Q: What does vdW-DF give for YAgZrS4 (Imma)?
A: The hole mass (harmonic mean over directions) is 0.426 m_e.

Q: What does mBEEF give for InAl4N4As (I-4)?
A: The hole mass (harmonic mean over directions) is 1.945 m_e.

Task: estimate the DFT (LDA) result for Bi2S2Se (Immm) (remark: doubtful).
Answer: hole mass (harmonic mean over directions) 0.301 m_e

Task: estimate the r2SCAN+D4 result for a 2D slab of trigonal SrH2S2 (P-3m1, No. 164) (4 layers).
Answer: hole mass (harmonic mean over directions) 0.836 m_e

Task: estimate the DFT (r2SCAN) result for monoclinic Ge2Sn4S4TeSe (Cm, No. 8).
Answer: hole mass (harmonic mean over directions) 0.265 m_e

Task: estimate the DFT (r2SCAN) result for hexagonal SnZnSe2 (P63mc, No. 186).
Answer: hole mass (harmonic mean over directions) 0.406 m_e

Task: estimate the TPSS result for triclinic Bi3Sb5O14 (P1, No. 1).
Answer: hole mass (harmonic mean over directions) 2.266 m_e

Task: estimate the rVV10 result for a 2D slab of monoclinic Mo4S5Se2Te (Pm, No. 6) (1 layer) (remark: doubtful).
Answer: hole mass (harmonic mean over directions) 0.696 m_e

Q: What does MGGAC give for orthorhombic B3PN2 (Cmcm, No. 63)?
A: The hole mass (harmonic mean over directions) is 0.419 m_e.

Task: estimate the DFT (LDA) result for a 2D slab of monoclinic Pb2CdO2I2 (C2/m, No. 12) (1 layer) (remark: doubtful).
Answer: hole mass (harmonic mean over directions) 0.468 m_e

Q: What does DFT (LDA) give for rhombohedral HgB2SnO6 (R-3, No. 148)?
A: The hole mass (harmonic mean over directions) is 1.721 m_e.

Q: What does DFT-PBEsol give for tetragonal SrBe2P2 (I4/mmm, No. 139) (remark: doubtful)?
A: The hole mass (harmonic mean over directions) is 0.191 m_e.

Q: What does DFT (r2SCAN) give for monoclinic MgBeSi2As2P2 (C2, No. 5)?
A: The hole mass (harmonic mean over directions) is 0.326 m_e, the shear modulus (Hill average) is 47.76 GPa, the Young's modulus (Hill average) is 119.8 GPa, the energy of mixing from MgBeSi2As4 and MgBeSi2P4 in the I-4 structure is 6.092 meV/atom, the Poisson's ratio (Hill average) is 0.254 and the longitudinal speed of sound in a polycrystal is 6.788 km/s.

Q: What does DFT-PBEsol give for orthorhombic InAl2Ga2Sb5 (Imm2, No. 44)?
A: The hole mass (harmonic mean over directions) is 0.070 m_e, the highest zone-centre vibration of the computed cell is 314.8 cm⁻¹, the median energy of the optical transitions is 3.060 eV and the energy of mixing from InAl4Sb5 and InGa4Sb5 in the Imm2 structure is 3.073 meV/atom.

Q: What does r2SCAN+rVV10 give for a 2D slab of monoclinic Hf3Zr2S2Se8 (Cm, No. 8) (1 layer)?
A: The hole mass (harmonic mean over directions) is 0.205 m_e.

Q: What does DFT (r2SCAN) give for triclinic Cu4Hg2SiGeS4Se4 (P1, No. 1) (remark: doubtful: the gap is so narrow that the bands may be inverted)?
A: The hole mass (harmonic mean over directions) is 0.190 m_e.